ScRuNiAl (space group F-43m) by PET-OMat-S (machine-learned potential) (remark: without LO-TO splitting) => highest zone-center phonon 294 cm-1
NbPt<sub>2</sub> (space group Immm, no. 71), biaxially strained by +1.6% in the (001) plane by PET-MAD-S 1.6 (machine-learned potential) (remark: without LO-TO splitting) => highest zone-center phonon 176 cm-1
Ta<sub>2</sub>TiAlN<sub>2</sub> (space group P4/nmm, no. 129) by PET-MAD-S 1.6 (machine-learned potential) (remark: without LO-TO splitting) => highest zone-center phonon 621 cm-1
ordered Ga<sub>0.5</sub>Al<sub>1.5</sub>NP (space group P3m1, no. 156) by PET-OMat-S (machine-learned potential) (remark: without LO-TO splitting) => highest zone-center phonon 675 cm-1